First-principles data

Sb_Si near the SiO2/Si3N4 interface, 1.3 Å into the amorphous SiO2 from interface 2, at a site bonded to 1 N + 3 O by r2SCAN (remark: one site in one model; one charge is only metastable; the same calculation in HSE06 missed its lab check) => (+1/0) charge transition level above the a-Si3N4 VBM -0.42 eV
the reaction Ru(CH3)Cp(CO)2* → Ru(CH3)Cp(CO)* + CO* on Ru(0001) precovered with 1.9 (Cp) per nm², 1.59 nm² cell by harmonic transition-state theory on rev-vdW-DF2 (remark: this method missed its lab check on clean surfaces' barriers; may be too fast, as any rise to the separated fragments isn't counted) => log10(k1/s⁻¹), forward step, T = 200 °C 10.4, log10(k1/s⁻¹), forward step, T = 300 °C 11.0, log10(k1/s⁻¹), forward step, T = 400 °C 11.4, log10 of the reactive sticking probability at 300 °C, assuming no blocking by the layer 0.0
gaseous SiEt3Cl, name: chlorotriethylsilane by G0W0@ωB97X-D3(BJ)//ωB97X-D3(BJ) => binding energy of the occupied level numbered 1 from the HOMO, degenerate sets counted once 10.3 eV, binding energy of the occupied level numbered 2 from the HOMO, degenerate sets counted once 11.8 eV, binding energy of the occupied level numbered 3 from the HOMO, degenerate sets counted once 12.0 eV, binding energy of the occupied level numbered 4 from the HOMO, degenerate sets counted once 12.6 eV, binding energy of the occupied level numbered 5 from the HOMO, degenerate sets counted once 12.9 eV, binding energy of the occupied level numbered 6 from the HOMO, degenerate sets counted once 12.9 eV
amorphous indium gallium zinc oxide with an atomic ratio of In:Ga:Zn = 1:1:4, 48 Zn atoms, defect-free, quenched sample 5 by r2SCAN (remark: not checked against measurements; a learned potential made the glass) => one-sigma scatter of initial-state 1s BE shifts among Zn atoms 0.22 eV, most negative initial-state Zn 1s XPS chemical shift from the mean binding energy -0.49 eV, largest upward shift of the Zn 1s core-level binding energy from its site-averaged value (initial-state model) 0.55 eV
InGaAs2, recoiling Ga atom, CuAu-ordered zinc blende structure, bonded to 4 As, 144-atom cell at 0 K, kicked along [0.33 -1 -0.5], 25° from pointing at a bonded neighbour, on a line that passes 1.0 Å from the As atom 2.3 Å ahead, one trajectory after a recoil of 11.9 eV by RPBE on r2SCAN geometries (remark: not checked against measurements) => stored energy E_stored of the displacement damage after structural relaxation 3.15 eV
single Mo adatom on graphene with its in-plane lattice constant expanded by 1.5% in both directions by r2SCAN+rVV10 (remark: this method missed its lab check on barriers; functionals disagree on its spin) => hopping barrier along the easiest diffusion direction 0.006 eV
zincblende GaAs in F-43m, Ru_i defect, net spin 1 μB at charge +1 and 2 μB at charge 0 by r2SCAN => generalized coordinate change ΔQ, charge states +1/0 2.83 amu^½ Å, maximum displacement of any atom between the q = +1 and q = 0 geometries 0.08 angstrom
amorphous SiOCN with 11 at.% H (Si40O40N18C10H14 model), reaction Si-N + CH3OH → Si-OCH3 + H-N of one molecule with one Si-N bond, at one 1.74 Å bond picked for a low transition state, with the attacked Si bonded to 1 O and 3 N, and the leaving N to 3 Si at angles of 110° and 115° to the bond by r2SCAN+rVV10 (remark: barely checked against measurements; the glass is a bond-switching model; probably about 0.2 eV too low, to judge by coupled cluster on molecules; the attacked bond doesn't fully break) => TS energy (relative to the isolated molecule and bare glass) 0.04 eV, activation energy Ea from the lowest-energy pre-reaction state at the bond 0.85 eV
MoF6 on the unpassivated (10-10) face of wurtzite ZnO, coverage 0.75 per nm², intact by r2SCAN+rVV10 (remark: at best metastable, as a reacted form is lower in r2SCAN+rVV10; a bond of the surface opens) => shortest F(adsorbate)-Zn(surface) bond length 2.04 angstrom, shortest Mo(adsorbate)-O(surface) bond length 1.80 angstrom, largest change in Mo–F bond distance upon adsorption 0.234 angstrom
β-Si3N4(0001) terminated with 6.0 NH2 and 6.0 NH groups per nm², reaction N-H* + AlMe2Cl → N-AlMe2* + HCl (first ligand exchange), 1.50 nm² cell by rev-vdW-DF2//r2SCAN+rVV10 (remark: r2SCAN+rVV10 missed its lab check on barriers; the saddle may be that of another motion) => energy barrier relative to the adsorbed reactants 1.72 eV, ΔE‡ relative to separated reactants 0.08 eV, reverse barrier from an intermediate 0.28 eV, overall energy barrier including desorption (largest rise from any state to a subsequent one) 1.94 eV
amorphous SiO2 with 2.1 OSiMe3 and 2.1 OH per nm², etch step (*O)3Si(OSi(CH3)3) + H2O(g) → (*O)3Si(OH) + Si(CH3)3(OH)(g) (H2O replacing OSi(CH3)3), at the Si that starts bonded to O at 1.59, O at 1.61, O at 1.65 and O at 1.65 Å, whose 1.59 Å bond breaks, 1.45 nm² cell by HSE06-D3(BJ)//r2SCAN+rVV10 with a ωB97M-V cluster correction (remark: not checked against measurements; one patch of a glass that a learned potential made; one site of one small amorphous model) => ΔE_ads prior to reaction (< 0 when bound) -0.31 eV, overall reaction energy (isolated reactants to isolated products) 0.35 eV, energy of the adsorbed products relative to the separated reactants -0.20 eV, desorption energy of the gas-phase product 0.55 eV
Mo in Im-3m, cadmium diffusion by exchange with a vacancy, on Mo's site, paired with a vacancy of Mo by RPBE on r2SCAN geometries (remark: not checked against measurements) => migration barrier in all three dimensions 1.33 eV, highest transition-state energy among the impurity hops, referenced to the ground-state impurity–vacancy complex 0.41 eV, vacancy–solute binding energy, positive for attraction 0.51 eV